Simulation summary

At the DFT (r2SCAN) level, the (010) surface of Mn2TiS4 (space group C2/m, monoclinic) (8.2 Å film) shows a density of states within about 0.2 eV of the Fermi level of 0.186 states/eV per atom, a spin polarisation near the Fermi level of 99.85 % and a largest spin moment on one atom of 4.312 μB.